{"compound": "orthorhombic BaYCuTe3", "space_group": "No. 63", "system": "neutral Te vacancy, Te-rich", "method": "r²SCAN+rVV10", "formation energy [eV]": 3.42}
{"compound": "orthorhombic Pd2S3", "space_group": "No. 59", "method": "HSE06", "theoretical least direct gap [eV]": 1.22, "theoretical band gap with spin-orbit coupling [eV]": 1.06}
{"compound": "Ti6GaSb", "space_group": "Amm2", "system": "(011) surface", "method": "r²SCAN", "surface energy [J/m2]": 1.54}
{"compound": "Li2ZnSnSe4", "space_group": "Pc", "system": "(010) surface", "method": "r²SCAN", "surface energy [J/m2]": 0.29}
{"compound": "Sr2MgTeO6", "space_group": "C2/m", "method": "HSE06+D3", "magnetic moment [μB/atom]": 0.00}
{"compound": "HfZr5C5", "space_group": "C2/m", "method": "r²SCAN", "magnetic moment [μB/atom]": 0.00}
{"compound": "cubic Nb3Al2C", "space_group": "No. 213", "system": "(211) slab", "method": "r²SCAN", "work function [eV]": 3.78}
{"compound": "colquiriite-type LiCaGaF6", "system": "(10-10) slab", "method": "r²SCAN", "ionization potential [eV]": 9.12}
{"compound": "triclinic Fe4Ta2O9", "space_group": "No. 2", "method": "r²SCAN", "largest atomic moment [μB]": 3.43, "magnetisation [T]": 0.84}
{"compound": "tetragonal YIn2Sn", "space_group": "No. 123", "method": "r²SCAN", "formation energy [eV/atom]": -0.50}
{"compound": "monoclinic Ca7Ag16HgTe16", "space_group": "No. 5", "method": "PBEsol", "formation energy [eV/atom]": -0.58}
{"compound": "tetragonal LaAuAl3", "space_group": "No. 107", "method": "r²SCAN", "formation energy [eV/atom]": -0.72}
{"compound": "orthorhombic Hf3SnC", "space_group": "No. 63", "method": "r²SCAN+rVV10", "shear modulus [GPa]": 86, "Young's modulus [GPa]": 216}
{"compound": "LiZr4N5", "space_group": "I4/m", "method": "r²SCAN, Reuss's bound at 300 K", "Reuss bulk modulus at 300 K by r2SCAN [GPa]": 220.5}
{"compound": "hexagonal Ti3SiN2", "space_group": "No. 194", "method": "r²SCAN", "formation energy [eV/atom]": -1.52}
{"compound": "Bi5Ru2O12", "space_group": "C2/m", "method": "r²SCAN", "shear modulus [GPa]": 44, "Young's modulus [GPa]": 118}
{"compound": "rhombohedral C60 polymer (C)", "system": "substitutional vanadium atom", "method": "r²SCAN+rVV10, against HSE06's band edges", "defect's donor level, below the conduction-band bottom [eV]": 1.25, "defect's deepest level, from the nearer band edge [eV]": 0.06}
{"compound": "orthorhombic SrAu2SnS4", "space_group": "No. 23", "method": "HSE06", "theoretical least direct gap [eV]": 2.65, "theoretical band gap with spin-orbit coupling [eV]": 2.05, "density [g/cm³]": 5.66, "energy above competing phases [meV/atom]": 39}
{"compound": "hexagonal Ga4SiC4", "space_group": "No. 186", "method": "r²SCAN", "formation energy [eV/atom]": 0.36}
{"compound": "tetragonal YCo2Ge2", "space_group": "No. 139", "system": "(001) slab, no spin", "method": "r²SCAN", "work function [eV]": 2.80}
{"compound": "tetragonal ThTiO4", "space_group": "No. 88", "method": "r²SCAN+rVV10", "magnetic moment [μB/atom]": 0.00}
{"compound": "MgV2O5", "space_group": "Cmcm", "system": "(110) surface", "method": "r²SCAN", "surface energy [J/m2]": 0.97}
{"compound": "monoclinic MoAg8Ge7Si8P24", "space_group": "No. 8", "method": "r²SCAN", "remark": "the magnetic order is undecided", "magnetic moment [μB/atom]": 0.00}
{"compound": "tetragonal Hf3Si2", "space_group": "No. 127", "system": "dilute-limit Cd incorporation", "method": "r²SCAN", "heat of solution of Cd on Si's site [eV]": 1.49, "heat of solution of Cd on Si's site at saturation [eV]": 1.49, "change of volume by one atom of Cd on Si's site [Å³]": 9.0, "binding energy of Cd on Si's site with a vacancy [eV]": 0.36}
{"compound": "monoclinic Pd5B", "space_group": "No. 14", "system": "(010) slab", "method": "RPBE", "adsorption energy of OH by RPBE [eV]": -0.14}
{"compound": "V4Ge2C", "space_group": "P-62m", "system": "(11-20) surface", "method": "r²SCAN", "remark": "on the VGe side of (11−20), O nearest to V, H to Ge", "barrier to splitting adsorbed H2O in r2SCAN [eV]": 0.30, "transition-state energy for splitting H2O in r2SCAN [eV]": -1.003}
{"compound": "rhombohedral HfNCl", "space_group": "No. 166", "method": "r²SCAN+rVV10", "formation energy [eV/atom]": -2.20}
{"compound": "cubic BaSrMgWO6", "space_group": "No. 216", "method": "HSE06", "theoretical least direct gap [eV]": 4.48, "theoretical band gap with spin-orbit coupling [eV]": 4.39, "density [g/cm³]": 6.84, "energy above competing phases [meV/atom]": 10}
{"compound": "rhombohedral Mg3HfCu8", "space_group": "No. 160", "method": "r²SCAN", "formation energy [eV/atom]": -0.14}
{"compound": "hexagonal Cr4OsGaC2", "space_group": "No. 187", "method": "PBEsol", "bulk modulus [GPa]": 265}
{"compound": "tetragonal ordered FeGe0.5Si0.5", "space_group": "No. 123", "system": "(001) slab", "method": "the study of adsorption in HSE06+D4 (starting from r²SCAN's structures)", "adsorption energy of H by HSE06+D4 [eV]": -0.37}
{"compound": "hexagonal BaPd3Cu2", "space_group": "No. 191", "system": "(11-21) slab", "method": "PBEsol", "surface energy [J/m2]": 1.33}